Relaxed structures from a DFT study of interstitial Ni at the P core of the 90° Shockley partial in GaP (F-43m)

They can include metastable forms and reference structures, such as a clean host or a free molecule. Learned potentials proposed many of the starting structures, and made any amorphous part.

The defect in the dipole's cell (Ga288NiP288, charge -1, net moment 1 μB), relaxed in r2SCAN:
577
Lattice="18.8726 -18.9398 0.0166 21.1277 18.9398 -0.0294 0 0 15.4207" pbc="T T T"
P 19.653 -16.175 0.026
Ga 21.855 -15.377 0.022
P 15.078 -13.015 0.019
P 21.756 -13.013 0.013
Ga 17.309 -12.222 0.017
P 10.559 -9.863 0.022
P 17.278 -9.855 0.011
Ga 19.508 -9.071 0.008
P 19.542 -6.706 0.006
Ga 28.381 -5.96 0.015
Ga 8.265 -5.875 0.019
Ga 15.098 -5.9 0.002
Ga 21.77 -5.916 0.001
P 34.842 -3.651 0.005
P 21.886 -3.551 -0.003
P 28.449 -3.594 0.008
P 8.177 -3.515 0.017
Ga 3.662 -2.756 0.024
Ga 17.491 -2.754 -0.001
P 17.827 -0.405 -0.002
Ga 1.085 0.401 0.045
P 34.103 2.704 0.021
P 20.328 2.762 -0.007
Ga 29.42 3.434 0.022
Ga 16.003 3.612 -0.004
Ga 22.567 3.563 -0.011
Ga 36.321 3.559 0.007
P 29.437 5.84 0.01
P 22.68 5.924 -0.006
P 16.074 5.954 0
Ga 18.278 6.727 -0.005
Ga 24.921 6.706 -0.001
Ga 31.681 6.68 -0.003
P 18.296 9.078 0.001
P 24.955 9.072 -0.002
Ga 13.877 9.822 0.016
Ga 20.506 9.869 -0.004
Ga 27.191 9.868 0.01
P 20.467 12.227 -0.002
P 27.165 12.236 -0.003
Ga 16.053 12.946 -0.002
Ga 22.681 13.019 -0.005
P 22.574 15.378 -0.007
Ga 18.133 16.149 -0.005
P 3.323 -0.401 0.086
Ga 7.597 0.391 0.053
P 13.851 12.167 0.053
Ga 30.68 -2.901 0.214
Ga 13.387 0.59 0.231
P 31.317 -0.638 0.827
Ga 11.164 0.586 1.294
P 33.372 -0.616 1.715
P 11.771 -3.428 1.79
P 27.689 -0.461 1.836
P 10.554 2.83 1.825
P 18.433 -13.012 1.943
P 25.045 -12.982 1.915
Ga 13.915 -12.257 1.945
Ga 20.65 -12.225 1.938
P 13.909 -9.868 1.937
P 20.614 -9.863 1.933
P 27.22 -9.863 1.913
Ga 16.154 -9.07 1.94
Ga 22.828 -9.07 1.93
Ga 29.441 -9.143 1.924
P 29.433 -6.811 1.929
P 16.193 -6.696 1.942
P 22.856 -6.712 1.926
P 9.45 -6.632 1.941
Ga 18.439 -5.914 1.934
Ga 25.073 -5.938 1.921
Ga 11.71 -5.815 1.876
P 25.163 -3.576 1.911
P 18.563 -3.548 1.937
Ga 27.379 -2.822 1.92
Ga 14.121 -2.696 1.904
Ga 20.809 -2.748 1.92
P 21.13 -0.394 1.905
Ga 16.829 0.399 1.949
Ga 23.391 0.406 1.853
Ga 37.774 0.407 1.926
P 4.08 2.762 1.931
P 17.038 2.764 1.924
P 23.694 2.759 1.901
Ga 32.845 3.42 1.932
Ga 25.98 3.52 1.902
Ga 6.247 3.61 1.894
Ga 19.251 3.561 1.924
Ga 12.716 3.672 1.896
P 32.795 5.831 1.92
P 19.358 5.922 1.925
P 26.056 5.895 1.915
P 12.765 5.998 1.921
Ga 8.371 6.739 1.873
Ga 14.979 6.721 1.927
Ga 21.579 6.718 1.923
Ga 28.317 6.663 1.945
P 14.985 9.062 1.941
P 21.612 9.081 1.926
P 28.337 9.059 1.93
Ga 17.188 9.848 1.932
Ga 23.839 9.873 1.926
P 17.149 12.199 1.938
P 23.812 12.239 1.926
Ga 19.347 13.003 1.927
Ga 26.041 13.045 1.929
P 19.238 15.36 1.924
Ga 21.43 16.168 1.918
P 21.126 18.53 1.926
P 16.337 -16.172 1.955
Ga 18.55 -15.371 1.954
Ga 9.441 -9.029 1.952
Ga 31.634 -6.071 2.034
P 4.829 -3.53 1.958
Ga 33.771 -2.941 1.957
Ga 7.061 -2.684 1.986
P 14.634 -0.381 1.976
Ga 4.464 0.407 1.995
P 30.484 2.651 2.029
P 6.747 -0.329 2.107
P 31.602 -3.742 2.158
Ga 29.844 0.361 2.342
P 11.316 -0.349 3.522
Ga 26.6 0.373 3.731
Ga 26.117 -9.116 3.845
P 26.114 -6.776 3.848
P 12.813 -6.632 3.836
P 28.323 -3.776 3.832
P 21.885 -3.557 3.843
Ga 24.109 -2.768 3.833
Ga 10.756 -2.642 3.77
P 24.385 -0.41 3.809
P 36.623 -0.415 3.794
Ga 34.332 0.375 3.773
P 34.057 2.73 3.846
P 13.741 2.767 3.812
P 20.345 2.763 3.845
P 7.286 2.886 3.842
Ga 15.946 3.55 3.845
Ga 36.303 3.548 3.839
Ga 22.589 3.558 3.833
Ga 9.482 3.655 3.771
P 22.696 5.925 3.843
P 9.469 5.994 3.794
Ga 11.674 6.743 3.847
Ga 24.94 6.711 3.843
P 24.978 9.086 3.847
P 27.222 12.286 3.848
P 22.555 15.371 3.848
Ga 18.126 16.167 3.847
P 19.658 -16.176 3.879
Ga 21.861 -15.379 3.877
P 15.071 -13.025 3.869
P 21.749 -13.022 3.866
Ga 17.304 -12.231 3.868
Ga 23.952 -12.231 3.857
P 10.56 -9.867 3.873
P 17.278 -9.865 3.863
P 23.908 -9.879 3.855
Ga 19.508 -9.077 3.86
Ga 12.794 -9.026 3.857
P 19.544 -6.714 3.856
Ga 28.335 -6.095 3.853
Ga 15.079 -5.872 3.867
Ga 21.769 -5.918 3.851
Ga 8.338 -5.772 3.875
P 34.843 -3.625 3.908
P 15.175 -3.502 3.874
P 8.36 -3.36 3.88
Ga 3.636 -2.764 3.874
Ga 17.465 -2.738 3.862
P 3.308 -0.406 3.874
P 17.819 -0.389 3.911
Ga 1.079 0.401 3.863
Ga 13.526 0.388 3.885
Ga 20.071 0.405 3.86
P 27.076 2.709 3.853
P 16.043 5.911 3.856
P 29.427 5.861 3.902
Ga 18.254 6.701 3.852
Ga 31.683 6.674 3.855
P 11.667 9.075 3.852
P 18.281 9.058 3.859
Ga 13.888 9.797 3.881
Ga 20.492 9.859 3.854
Ga 27.22 9.896 3.853
P 13.873 12.127 3.921
P 20.455 12.219 3.856
Ga 16.05 12.962 3.877
Ga 22.668 13.012 3.85
Ga 29.406 3.472 3.953
Ga 30.445 -2.935 4.068
Ga 7.736 0.581 4.106
P 29.855 -0.624 4.557
Ga 9.953 0.578 5.168
P 27.801 -0.62 5.492
Ga 27.332 -2.928 5.743
P 33.421 -0.445 5.732
Ga 37.731 0.398 5.742
P 10.525 2.824 5.683
Ga 12.725 3.579 5.748
Ga 8.374 6.73 5.737
P 16.308 -16.177 5.799
Ga 18.531 -15.383 5.802
P 18.423 -13.02 5.798
P 25.042 -12.984 5.797
Ga 13.95 -12.216 5.798
Ga 20.642 -12.234 5.794
P 20.605 -9.872 5.789
P 27.22 -9.867 5.773
P 13.927 -9.841 5.782
Ga 16.168 -9.06 5.789
Ga 22.818 -9.082 5.781
Ga 29.435 -9.124 5.796
Ga 9.442 -9.031 5.801
P 29.426 -6.791 5.801
P 16.205 -6.695 5.781
P 22.839 -6.726 5.78
P 9.45 -6.636 5.8
Ga 25.056 -5.968 5.776
Ga 18.449 -5.914 5.783
Ga 11.707 -5.817 5.782
P 4.805 -3.556 5.792
P 18.575 -3.553 5.777
P 25.12 -3.614 5.767
P 11.759 -3.426 5.78
Ga 20.82 -2.754 5.773
Ga 33.714 -2.809 5.81
Ga 7.022 -2.699 5.788
Ga 14.08 -2.675 5.823
P 21.144 -0.401 5.777
Ga 4.3 0.397 5.831
Ga 16.675 0.406 5.831
Ga 23.372 0.414 5.752
P 4.071 2.765 5.792
P 17.017 2.76 5.777
P 23.678 2.766 5.767
Ga 19.242 3.549 5.766
Ga 25.949 3.542 5.758
Ga 32.928 3.536 5.81
Ga 6.248 3.609 5.791
P 12.753 5.935 5.763
P 19.354 5.914 5.776
P 26.047 5.911 5.777
P 32.845 5.908 5.782
Ga 14.962 6.7 5.788
Ga 21.577 6.709 5.769
Ga 28.302 6.695 5.81
P 14.978 9.047 5.811
P 21.61 9.072 5.776
P 28.332 9.079 5.789
Ga 17.182 9.839 5.789
Ga 23.836 9.862 5.773
P 17.149 12.191 5.799
P 23.804 12.226 5.773
Ga 19.342 13.013 5.783
Ga 26.031 13.026 5.769
P 19.232 15.374 5.781
Ga 21.427 16.177 5.775
P 21.124 18.541 5.756
Ga 31.634 -6.048 5.852
P 31.593 -3.717 5.919
P 6.487 -0.384 5.862
P 14.382 -0.323 5.942
P 30.683 2.709 5.886
Ga 31.23 0.402 6.127
P 9.799 -0.373 7.374
Ga 10.403 -2.666 7.619
P 24.522 -0.413 7.616
Ga 26.828 0.363 7.564
Ga 9.497 3.629 7.626
P 19.645 -16.178 7.732
Ga 21.848 -15.381 7.73
P 15.079 -13.011 7.728
P 21.75 -13.019 7.722
Ga 17.309 -12.222 7.727
Ga 23.945 -12.196 7.712
P 10.561 -9.859 7.731
P 17.278 -9.854 7.722
P 23.915 -9.849 7.71
Ga 19.508 -9.071 7.718
Ga 26.13 -9.086 7.699
Ga 12.804 -9.049 7.713
P 12.841 -6.671 7.69
P 19.542 -6.707 7.715
P 26.14 -6.738 7.706
Ga 28.354 -5.993 7.722
Ga 8.266 -5.876 7.728
Ga 15.1 -5.898 7.712
Ga 21.769 -5.917 7.71
P 21.887 -3.552 7.704
P 28.392 -3.647 7.704
P 34.808 -3.612 7.733
P 8.178 -3.516 7.728
P 15.225 -3.538 7.706
Ga 3.659 -2.755 7.731
Ga 17.493 -2.754 7.708
Ga 24.117 -2.762 7.692
P 17.829 -0.405 7.707
P 36.722 -0.412 7.692
Ga 1.062 0.397 7.741
Ga 20.059 0.404 7.688
Ga 34.485 0.353 7.688
P 27.101 2.715 7.666
P 34.089 2.72 7.722
P 7.338 2.775 7.698
P 20.323 2.76 7.696
P 13.813 2.889 7.702
Ga 16.003 3.612 7.708
Ga 22.559 3.562 7.684
Ga 36.309 3.56 7.71
P 22.68 5.923 7.7
P 29.436 5.852 7.732
P 9.465 5.97 7.66
P 16.074 5.954 7.715
Ga 11.675 6.717 7.688
Ga 18.278 6.726 7.706
Ga 24.92 6.707 7.699
Ga 31.685 6.685 7.714
P 11.668 9.055 7.699
P 18.296 9.078 7.714
P 24.955 9.073 7.704
Ga 13.874 9.83 7.737
Ga 20.505 9.872 7.705
Ga 27.191 9.87 7.712
P 20.465 12.23 7.708
P 27.166 12.237 7.704
Ga 16.034 12.979 7.716
Ga 22.679 13.022 7.703
P 22.571 15.381 7.7
Ga 18.107 16.164 7.708
P 3.308 -0.401 7.788
Ga 7.598 0.391 7.763
Ga 29.415 3.448 7.776
P 13.841 12.177 7.78
Ga 30.592 -2.902 7.867
Ga 13.387 0.59 7.943
P 31.131 -0.656 8.201
Ga 11.165 0.587 9.006
P 11.772 -3.427 9.501
P 33.338 -0.498 9.535
P 10.555 2.832 9.537
P 25.045 -12.981 9.625
Ga 20.648 -12.228 9.649
P 13.918 -9.854 9.648
P 20.612 -9.866 9.644
P 27.221 -9.858 9.624
Ga 22.824 -9.075 9.641
Ga 29.441 -9.128 9.638
P 29.43 -6.794 9.644
P 22.847 -6.719 9.638
Ga 18.443 -5.911 9.645
Ga 25.062 -5.95 9.633
Ga 11.711 -5.813 9.586
P 25.141 -3.592 9.626
P 18.567 -3.547 9.647
Ga 27.354 -2.858 9.626
Ga 14.123 -2.696 9.614
Ga 20.815 -2.749 9.631
P 27.637 -0.507 9.565
P 21.136 -0.396 9.612
Ga 23.4 0.399 9.56
Ga 37.762 0.404 9.632
P 4.077 2.763 9.639
P 17.039 2.762 9.634
P 23.663 2.756 9.601
Ga 25.928 3.524 9.588
Ga 6.245 3.611 9.604
Ga 19.251 3.559 9.631
Ga 12.717 3.674 9.608
P 19.36 5.92 9.633
P 26.048 5.899 9.62
P 32.821 5.86 9.633
P 12.765 6.001 9.633
Ga 8.372 6.743 9.584
Ga 14.979 6.726 9.641
Ga 21.579 6.718 9.63
Ga 28.304 6.689 9.642
P 21.614 9.081 9.634
P 28.334 9.075 9.64
Ga 17.186 9.857 9.641
Ga 23.839 9.875 9.632
P 17.145 12.208 9.643
P 23.812 12.24 9.633
Ga 19.342 13.011 9.635
Ga 26.041 13.046 9.636
P 19.232 15.367 9.629
Ga 21.425 16.17 9.624
P 21.119 18.531 9.629
P 16.328 -16.172 9.66
Ga 18.542 -15.374 9.66
P 18.432 -13.013 9.653
Ga 13.933 -12.238 9.658
Ga 16.161 -9.062 9.651
Ga 9.444 -9.026 9.662
P 16.197 -6.69 9.652
P 9.451 -6.63 9.651
Ga 31.617 -5.998 9.746
P 4.828 -3.529 9.665
Ga 33.736 -2.805 9.668
Ga 7.06 -2.683 9.695
P 14.635 -0.381 9.686
Ga 4.457 0.407 9.698
Ga 16.831 0.398 9.659
P 30.563 2.684 9.737
Ga 32.885 3.458 9.654
P 14.983 9.069 9.657
P 31.568 -3.656 9.845
P 6.742 -0.328 9.814
Ga 29.82 0.295 9.789
P 11.317 -0.349 11.232
P 12.814 -6.63 11.547
Ga 10.756 -2.641 11.481
P 24.385 -0.409 11.526
Ga 26.603 0.374 11.46
Ga 34.413 0.379 11.458
P 26.995 2.728 11.541
P 13.743 2.766 11.522
Ga 22.579 3.559 11.544
Ga 29.254 3.59 11.53
Ga 9.482 3.659 11.482
P 9.47 5.998 11.505
Ga 24.934 6.716 11.549
P 19.655 -16.175 11.587
Ga 21.859 -15.379 11.586
P 15.083 -13.018 11.582
P 21.75 -13.02 11.576
Ga 17.311 -12.225 11.58
Ga 23.954 -12.228 11.567
P 10.562 -9.863 11.587
P 17.282 -9.86 11.575
P 23.912 -9.875 11.566
Ga 19.511 -9.075 11.572
Ga 26.121 -9.106 11.556
Ga 12.798 -9.022 11.569
P 26.12 -6.766 11.561
P 19.546 -6.712 11.568
Ga 28.34 -6.066 11.569
Ga 15.081 -5.871 11.578
Ga 21.77 -5.917 11.564
Ga 8.338 -5.771 11.585
P 28.327 -3.743 11.558
P 21.885 -3.556 11.559
P 34.841 -3.605 11.583
P 15.177 -3.501 11.584
P 8.36 -3.358 11.589
Ga 3.636 -2.764 11.582
Ga 24.111 -2.768 11.553
Ga 17.467 -2.738 11.572
P 3.31 -0.405 11.581
P 17.822 -0.39 11.62
P 36.695 -0.406 11.552
Ga 1.082 0.402 11.566
Ga 13.527 0.388 11.596
Ga 20.074 0.403 11.569
P 34.086 2.737 11.569
P 20.34 2.761 11.555
P 7.286 2.889 11.552
Ga 15.949 3.549 11.556
Ga 36.313 3.555 11.556
P 16.045 5.91 11.565
P 22.693 5.925 11.552
P 29.427 5.913 11.613
Ga 18.256 6.7 11.56
Ga 31.712 6.68 11.566
Ga 11.674 6.751 11.558
P 11.667 9.085 11.563
P 18.284 9.057 11.563
P 24.976 9.09 11.556
Ga 13.883 9.826 11.588
Ga 20.494 9.859 11.561
Ga 27.217 9.903 11.565
P 13.864 12.163 11.622
P 20.457 12.218 11.561
P 27.22 12.291 11.559
Ga 16.048 12.985 11.574
Ga 22.669 13.013 11.558
P 22.555 15.371 11.553
Ga 18.132 16.177 11.558
Ni 30.231 1.489 11.695
Ga 30.433 -2.842 11.779
Ga 7.733 0.582 11.813
P 29.864 -0.55 12.503
Ga 9.951 0.578 12.876
P 27.763 -0.596 13.262
P 33.49 -0.469 13.437
P 10.525 2.825 13.391
Ga 8.376 6.737 13.448
P 16.321 -16.175 13.518
Ga 18.539 -15.379 13.517
P 18.429 -13.016 13.51
P 25.044 -12.979 13.508
Ga 13.952 -12.218 13.506
Ga 20.647 -12.23 13.506
P 20.609 -9.869 13.501
P 27.224 -9.858 13.484
P 13.927 -9.842 13.493
Ga 16.169 -9.06 13.5
Ga 22.822 -9.078 13.492
Ga 29.439 -9.109 13.507
Ga 9.442 -9.03 13.514
P 29.434 -6.772 13.513
P 16.205 -6.695 13.493
P 22.844 -6.722 13.493
P 9.45 -6.634 13.511
Ga 25.06 -5.962 13.49
Ga 18.448 -5.914 13.494
Ga 11.707 -5.816 13.493
P 4.804 -3.555 13.502
P 18.574 -3.553 13.489
P 25.126 -3.611 13.49
P 11.759 -3.425 13.49
Ga 27.334 -2.907 13.475
Ga 20.818 -2.754 13.487
Ga 33.753 -2.824 13.507
Ga 7.021 -2.698 13.498
Ga 14.08 -2.675 13.534
P 21.139 -0.401 13.491
Ga 4.3 0.398 13.54
Ga 16.677 0.406 13.541
Ga 23.367 0.413 13.467
Ga 37.796 0.405 13.463
P 4.07 2.767 13.501
P 17.019 2.759 13.489
P 23.662 2.766 13.481
Ga 19.245 3.549 13.481
Ga 32.95 3.52 13.517
Ga 6.248 3.612 13.501
Ga 12.725 3.579 13.457
Ga 25.921 3.556 13.475
P 12.755 5.934 13.47
P 19.355 5.914 13.486
P 26.038 5.921 13.487
P 32.85 5.898 13.498
Ga 14.962 6.702 13.493
Ga 21.578 6.708 13.481
Ga 28.289 6.706 13.535
P 14.978 9.051 13.509
P 21.61 9.072 13.486
P 28.329 9.086 13.502
Ga 17.185 9.837 13.491
Ga 23.837 9.862 13.485
P 17.154 12.188 13.491
P 23.804 12.225 13.483
Ga 19.348 13.008 13.49
Ga 26.03 13.027 13.482
P 19.243 15.367 13.484
Ga 21.437 16.175 13.486
P 21.169 18.541 13.482
Ga 31.636 -6.011 13.561
P 31.604 -3.667 13.625
P 6.487 -0.383 13.571
P 30.758 2.599 13.621
P 14.383 -0.323 13.652
Ga 31.369 0.345 14.062
P 9.798 -0.373 15.083
Ga 10.402 -2.666 15.329
P 24.51 -0.407 15.34
Ga 26.807 0.381 15.281
Ga 34.561 0.353 15.332
Ga 9.497 3.628 15.335
Ga 23.951 -12.189 15.423
P 23.925 -9.838 15.421
Ga 12.802 -9.052 15.423
Ga 26.141 -9.07 15.411
P 12.839 -6.673 15.401
P 26.162 -6.716 15.418
P 15.223 -3.539 15.417
Ga 24.115 -2.756 15.408
P 36.773 -0.422 15.406
Ga 20.056 0.406 15.401
P 27.098 2.727 15.362
P 7.337 2.775 15.407
P 13.813 2.888 15.411
P 9.466 5.969 15.369
Ga 11.676 6.714 15.395
P 11.67 9.052 15.404
